{"compound": "bond scission of adsorbed CH3CCH that gives CH2CCH* and H* on rhodium (211)", "method": "harmonic transition-state theory on r²SCAN+rVV10//rev-vdW-DF2", "remark": "the same calculation in rev-vdW-DF2 missed its lab check on barriers; the slab's lower magnetic state isn't used", "log10 of the forward rate constant in s⁻¹ (200 °C)": 7.9, "log10 of the forward rate constant in s⁻¹ (300 °C)": 8.7, "log10 of the forward rate constant in s⁻¹ (400 °C)": 9.3, "log10 of the backward rate constant in s⁻¹ (300 °C, per site at unit coverages)": 6.7, "log10 of the reaction probability per collision from the gas (300 °C)": 0.0}
{"compound": "ionization equilibrium C6H13NO4 ⇌ H⁺ + C6H12NO4⁻ (aqueous)", "system": "ligand, in any protonation state: bicinate", "method": "r²SCAN-D4/SMD//B3LYP-D4 with no outer waters and a literature proton hydration energy", "remark": "the same calculation in ωB97M-V/SMD missed its lab check; the method's mean absolute error on like measurements is 3.4 log units", "pKa at 25 °C": 11.8}
{"compound": "indium gallium oxide (amorphous, 1 In per 5 Ga)", "system": "Ga atom (bonded to 5 O at 1.84 to 2.05 Å), quenched, defect-free, sample ID 2", "method": "HSE06 on r²SCAN geometries", "remark": "such values missed their lab check; a learned potential made the glass", "quadrupole coupling C_Q of ⁷¹Ga [MHz]": 18.8}
{"compound": "reactant complex of the gas-phase abstraction Ru(cymene)(chd) + H → Ru(cyclo[C(CH(CH2)(CH3))CHCHC(CH3)CHCH])(chd) + H2", "system": "doublet; chd: 1,3-cyclohexadiene, cymene: p-cymene", "method": "ωB97X-D3(BJ)", "C-H distance (bond that the reaction breaks) [Å]": 1.10, "C-H Mayer bond order (bond that the reaction breaks)": 0.96, "H-H distance (bond that the reaction forms) [Å]": 2.70, "H-H Mayer bond order (bond that the reaction forms)": 0.00}
{"compound": "Mg-W co-doped wurtzite GaN with 37.5% Mg and 12.5% W on the cation sites", "system": "unstressed single-domain crystal, disorder represented by a single Ga24Mg18W6N48 quasirandom cell", "method": "HSE06", "remark": "not checked against measurements", "elastic constant C11 [GPa]": 244, "elastic constant C12 [GPa]": 104, "elastic constant C13 [GPa]": 79, "elastic constant C33 [GPa]": 177, "elastic constant C44 [GPa]": 69}
{"compound": "dissociation of CNH2* into CNH* and H* on N-terminated ε-TaN(10-11)", "method": "rev-vdW-DF2", "remark": "not checked against measurements", "reaction energy (each species adsorbed separately) [eV]": -0.82}
{"compound": "free-standing (-111) slab of monoclinic (P21/c) HfO2 with 5 cation layers", "system": "each surface carrying 1 added H2O per 44 Å²", "method": "one-shot HSE06 on r²SCAN+rVV10 orbitals and geometries", "remark": "not checked against measurements; sensitive to the arrangement of H; the k-mesh can miss a band edge", "electron affinity (from the bulk band edge, mean of both faces) [eV]": 1.43}
{"compound": "CaPdCd", "space_group": "Pnma", "system": "r2SCAN structure, axes b < a < c", "method": "r²SCAN+SOC", "mean Fermi velocity [×10⁵ m/s]": 7.09}
{"compound": "non-crystalline InGaZnO4 bearing 6.9 surface OH groups per nm²", "system": "reaction O-H* + SiHCl3 → O-SiHCl2* + HCl (first ligand exchange), 1.16 nm² supercell", "method": "r²SCAN+rVV10", "remark": "one patch of a glass that a learned potential made", "highest occupied level of the slab (after the step, with any gaseous product gone, relative to vacuum) [eV]": -5.97, "lowest unoccupied level of the slab (after the step, with any gaseous product gone, relative to vacuum) [eV]": -4.14, "change in the cell's outward dipole (after the step, with any gaseous product gone, from the surface before the step) [e Å]": -0.10}
{"compound": "cubic Sc2O3", "system": "Hf-for-Sc substitution, at the 24d position, 6 × O at ⟨d⟩ = 2.12 Å, all Δμ = 0 relative to the elements", "method": "r²SCAN with HSE06 band edges", "remark": "not checked against measurements", "formation energy with Fermi level in mid gap [eV]": -0.58, "most stable charge with Fermi level in mid gap [e]": 1}
{"compound": "cubic GaN", "space_group": "F-43m", "system": "Cu interstitial at the (111) intrinsic stacking fault, q = +1", "method": "r2SCAN", "remark": "not checked against measurements", "segregation energy (on the lowest site in the fault, negative if bound, from the side of the polar fault on which the guest's energy is lower) [eV]": 0.179, "segregation energy (on the lowest site near the fault, negative if bound, from the side of the polar fault on which the guest's energy is lower) [eV]": 0.009}
{"compound": "amorphous SiO2 of low density", "system": "one H2 molecule, at one cell's lowest site, centred 3.14 Å from the nearest atom of the undisturbed glass, closest contact H to O 2.87 Å", "method": "r²SCAN on r²SCAN+rVV10 geometries", "remark": "not checked against measurements; the glass is a bond-switching model", "solution energy (from the free gas, negative if bound) [eV]": -0.04}
{"compound": "polar orthorhombic (Pca21) ZrO2", "system": "on a (111) polar-phase template at -3% epitaxial strain, each phase in its own minimum-energy orientation", "method": "r²SCAN+rVV10", "effective coordination number of Zr": 6.7, "mean bond length of Zr [Å]": 2.124, "effective coordination number of O": 3.4, "mean bond length of O [Å]": 2.123}
{"compound": "non-crystalline Si3N4 with 4.3 surface NH2 and 4.3 surface NH per square nanometer", "system": "reaction N-H* + MoO2Cl2 → N-MoO2Cl* + HCl at a full inhibitor layer of acetic acid (bound by AcOH + NH2* → C2H3O2* + NH3; 4.3 per nm²), 1.16 nm² supercell", "method": "r²SCAN+rVV10", "remark": "not checked against measurements; its edge-sharing tetrahedra may be unusually reactive; one patch of a glass that a learned potential made; the slab has a lower form", "transition-state energy (relative to the separated reactants) [eV]": 0.46, "activation barrier (from the adsorbed state) [eV]": 1.47, "reaction energy (from the separated reactants to the adsorbed products) [eV]": -0.25, "reaction energy (from the separated reactants to the separated products) [eV]": 0.12}
{"compound": "wurtzite AlN with B on 8.33% of the cation sites", "system": "(0001) film at -2% biaxial strain, one quasi-random Al44B4N48 cell, uniform polarization reversal through the layered hexagonal structure", "method": "PBEsol", "remark": "the same calculation in r2SCAN+rVV10 missed its lab check; real films switch at far lower fields", "intrinsic coercive field from the path's steepest slope (forward) [MV/cm]": 43.0, "intrinsic coercive field from the path's steepest slope (backward) [MV/cm]": 43.2}
{"compound": "aqueous cleavage of the Si-O bond of SiF3-OSi(CH3)3 (a cluster model of a silylated oxide or low-k film) by HF with H3O⁺", "system": "microsolvated by 3 additional H2O, c(preassociated etchant) = 1 mol/L, associative path", "method": "r²SCAN-D4/SMD//B3LYP-D4", "remark": "this method missed its lab check; the change with temperature is unreliable", "log10 of the Eyring rate per bond in s⁻¹ (80 °C, 1 mol/L of preassociated etchant)": 3.1}
{"compound": "Al(dmap)I2 adsorbed on Al-terminated θ-CuAl2(001)", "system": "dmap: 1-dimethylamino-2-propoxide", "method": "r²SCAN+rVV10//rev-vdW-DF2", "remark": "the same calculation in rev-vdW-DF2 missed its lab check; some starts fell apart, so it may be short-lived", "adsorption energy (negative if bound) [eV]": -2.18, "formation energy (against Al(s), CH4(g), H2O(g), NH3(g), HI(g) and H2(g)) [eV]": -1.06}
{"compound": "clean p(2×2)-reconstructed Si(100) surface with asymmetric dimers", "system": "band of the Hf-N stretch of N bonded to two C and Hf (mixed with the rock of CH3 bonded to C; skeletal bend at N bonded to two C and Hf; 2 modes per cell) at the reacting site after the step Hf(NEtMe)4 → Hf(NEtMe)3* + NEtMe*, cell area 1.2 nm²", "method": "r²SCAN+rVV10", "remark": "the product may have lower forms", "mean length of the stretching bonds [Å]": 2.001, "Cartesian force constant between the bond's two atoms (along the bond) [eV/Å²]": 19.6, "share of the named motion in the band [%]": 30}
{"compound": "elementary step *HI → *H + *I on the Hf/N-terminated (100) surface of HfN", "method": "harmonic transition-state theory on rev-vdW-DF2", "remark": "this method missed its lab check on barriers; the program warned about an electronic state; probably too high; no saddle, as the path falls straight to the products; a reactant or product has no intact minimum", "log10 of the backward rate constant in s⁻¹ (300 °C, per site at unit coverages)": -6.4}
{"compound": "bare tungsten(110)", "system": "reaction SiH(NMe2)3 → SiH(NMe2)2* + NMe2* (SiH(NMe2)3 = tris(dimethylamino)silane), 10 Pa gas pressure, 1.13 nm² cell", "method": "transition-state theory on r²SCAN+rVV10", "remark": "this method missed its lab check on sticking probabilities; with estimated vibrations", "log10 of the net rate per site in s⁻¹, ignoring competing reactions (150 °C)": 4.3, "log10 of the net rate per site in s⁻¹, ignoring competing reactions (250 °C)": 4.3, "log10 of the net rate per site in s⁻¹, ignoring competing reactions (350 °C)": 4.2, "log10 of the net rate per site in s⁻¹, ignoring competing reactions (450 °C)": 4.2}
{"compound": "R3m InGaZnO4 with 25% of the In atoms replaced by Si (3.1×10²¹ cm⁻³)", "system": "periodically doped crystal, Ga and Zn segregated by layer, neutral dopants, cell held at the pristine r2SCAN size and shape, no spin-orbit interaction", "method": "TASK on r²SCAN geometries", "remark": "not checked against measurements", "Fermi level above the conduction band edge (undoped host with as many electrons in rigid bands) [eV]": 1.899, "density of states at the Fermi level (undoped host with as many electrons in rigid bands) [per eV per cm³]": 3.3e+21}
{"compound": "non-crystalline In–Ga–Zn oxide with [In]:[Ga]:[Zn] = 5:1:6", "system": "Zn atom (bonded to 6 O; to 5 O without the defect; 2.45 Å from the defect) at interstitial H (charge -1; as a hydroxyl; nearest metals Zn at 2.5 Å, In at 2.6 Å, In at 2.6 Å, Ga at 2.7 Å and Zn at 2.9 Å)", "method": "r2SCAN", "remark": "not checked against measurements; a learned potential made the glass; it may ionize in a larger cell; metals trap two of the electrons, and in HSE06 such forms are almost never as stable as charge +1; without the cell's charged background, about 0.2 eV higher per unit of positive charge; with the core hole its sign may differ", "initial-state Zn 1s binding-energy shift (relative to its element's mean in the defect-free film) [eV]": -0.43, "initial-state Zn 1s binding-energy shift (relative to the same atom without the defect) [eV]": -0.42}
{"compound": "hexagonal La2O3", "space_group": "P-3m1", "system": "vacancy-mediated B diffusion on the La sublattice, path: the lowest for long-range travel within one plane, charge -3", "method": "PBEsol", "remark": "not checked against measurements", "migration barrier [eV]": 1.52}
{"compound": "non-crystalline In–Ga–Zn oxide with [In]:[Ga]:[Zn] = 4:2:3", "system": "In atom (bonded to 5 O; 3.77 Å from the defect) at an O vacancy holding two H (charge 0; as two H on metals; the missing O was bonded to 3 In; nearest metals In at 1.9 Å, In at 2.2 Å, In at 2.3 Å, Zn at 2.9 Å and Zn at 3.2 Å)", "method": "LAK on r²SCAN geometries", "remark": "such values missed their lab check, which had only other elements; a learned potential made the glass", "quadrupole coupling C_Q of ¹¹⁵In [MHz]": -225}